Crystal  Space group  Case  Theory  Remark  Result
TlCuBrI  P3m1, trigonal  -  PBEsol  -  mean electron mass 0.48 electron masses
Sb4N6S  Pnnm  -  SevenNet-0 (machine-learned potential)  -  lowest optical phonon at the zone centre (negative if imaginary) -68.45 cm⁻¹
PtSn3S6Se2  C2  -  SevenNet-l3i5 (machine-learned potential)  -  shear modulus (Hill average) 17.71 GPa; Young's modulus (Hill average) 45.34 GPa; Poisson's ratio (Hill average) 0.281; longitudinal speed of sound in a polycrystal 3.353 km/s; transverse speed of sound in a polycrystal 1.852 km/s; elastic Debye temperature 212.5 K
Pt3Ni3GeSi2  I-4m2  at 4 GPa  r2SCAN  -  theoretical band gap 0.0 eV
Zr-Au-Cd compound Zr$_{2}$Au$_{4}$Cd$_{3}$  P$\bar{3}$m1, trigonal  -  SOGGA  -  volume 19 Å³ per atom
C$_{7}$H$_{3}$F$_{2}$P  P2$_{1}$/m, monoclinic  -  r2SCAN+D3(BJ)  -  energy of formation -0.2 eV per atom
Ta-Cu compound TaCu$_{5}$  P$\bar{6}$2m, hexagonal  -  r2SCAN  -  density of states within about 0.2 eV of the Fermi level 0.410 states/eV per atom
Ta4Ni  Fmmm  -  r2SCAN  -  density 15.67 g/cm³; mean distance to the nearest neighbour 2.669 Å; lattice constant a 3.483 Å; lattice constant b 4.409 Å; lattice constant c 21.59 Å; mean distance from the Ta site to its first shell of neighbours 2.949 Å
ordered Al$_{4.5}$Ga$_{1.5}$N  P$\bar{3}$m1, trigonal  -  MS-B86bl  doubtful: it includes the strain energy of another functional's geometry  energy of formation 0.0 eV per atom
GeSnO3  R3m  -  MACE-MPA-0 (machine-learned potential)  -  bulk modulus 90 GPa
C6H6N4O2  P-1  +1.5% biaxial strain in the (001) plane  r2SCAN+D3(BJ)  doubtful  mean electron mass 3.03 electron masses
Ta-Zn-Ga compound TaZnGa$_{2}$  P4/mmm, tetragonal  -  MACE-MPA-0 (machine-learned potential)  -  bulk modulus 147 GPa